formula; space group; system; method; remark; result
tetragonal Nb5W4(100); I4/mmm; thickness t = 9.7 Å; r2SCAN; doubtful; electronic density of states near the Fermi level (within about 0.2 eV) 0.905 states/eV per atom
rhombohedral Cu3Al4; R3m; -; r2SCAN; -; electronic density of states near the Fermi level (within about 0.2 eV) 0.323 states/eV per atom
monoclinic Mo2P3As(010); Cm; thickness t = 6.3 Å; HSE06; -; electronic density of states near the Fermi level (within about 0.2 eV) 0.543 states/eV per atom
monoclinic Hf2Ti2Se5Te3; Pm; two-dimensional (2D) nanosheet, 3-layer slab; r²SCAN+D3(BJ); -; electronic density of states near the Fermi level (within about 0.2 eV) 0.256 states/eV per atom
rutile molybdenum dioxide(110); P4_2/mnm; thickness t = 9.8 Å; PBEsol; -; "electronic density of states near the Fermi level (within about 0.2 eV) 0.726 states/eV per atom; spin polarization near E_F 11.16 %; largest single-site spin moment (m_max) 1.017 Bohr magnetons"
ZrNiSi; P63mc; (11-20) surface, 8.0 Å film; HSE06; -; electronic density of states near the Fermi level (within about 0.2 eV) 0.330 states/eV per atom
Sc2Sb; -; (101)-oriented film, about 7 Å thick, with copper in place of the outermost scandium; r2SCAN; -; electronic density of states near the Fermi level (within about 0.2 eV) 0.341 states/eV per atom
ScPd4Au3; I4/mmm; (100) surface, 6.1 Å film; HISS; -; electronic density of states near the Fermi level (within about 0.2 eV) 0.283 states/eV per atom